{"formula": "ZnTa2O6", "sg": "C2", "xc": "PBEsol", "K0 [GPa]": 109}
{"formula": "InGa3Al4As8", "sg": "R3m", "xc": "PET-OMat-S (machine-learned potential)", "K0 [GPa]": 61}
{"formula": "CaLaIr", "sg": "P3m1", "xc": "PBEsol", "K0 [GPa]": 29}
{"formula": "Ti2MoAl5", "sg": "Pmm2", "xc": "MACE-MPA-0 (machine-learned potential)", "K0 [GPa]": 142}
{"formula": "Ca4CdCuO6", "sg": "C2/m", "xc": "MACE-MPA-0 (machine-learned potential)", "K0 [GPa]": 97}
{"formula": "B2NP", "sg": "P3m1", "xc": "MACE-MPA-0 (machine-learned potential)", "K0 [GPa]": 187}
{"formula": "Mo2RhNi", "sg": "P4/mmm", "xc": "PET-OMAD-S (machine-learned potential)", "K0 [GPa]": 248}
{"formula": "Ta3Mo3Pt2", "sg": "R32", "xc": "PBEsol", "K0 [GPa]": 264}
{"formula": "hexagonal Be3N2", "xc": "r²SCAN", "K0 [GPa]": 220}
{"formula": "In5Ga2Sb7", "sg": "R3m", "xc": "PET-OMAD-S (machine-learned potential)", "K0 [GPa]": 42}
{"formula": "ZrAuCd2", "sg": "P4/mmm", "xc": "HSE06", "K0 [GPa]": 100}
{"formula": "Lu2Mg", "sg": "P6_3/mmc", "xc": "HSE06", "K0 [GPa]": 43}
{"formula": "La4PdPtSi6", "sg": "C2", "xc": "PBEsol", "K0 [GPa]": 103}
{"formula": "RhInSn", "sg": "Ima2", "xc": "MACE-MPA-0 (machine-learned potential)", "K0 [GPa]": 90}
{"formula": "LuSc3Zn2In2", "sg": "I4mm", "xc": "PBEsol", "K0 [GPa]": 77}
{"formula": "Sc4InAl3N8", "sg": "R3m", "xc": "PBEsol", "K0 [GPa]": 222}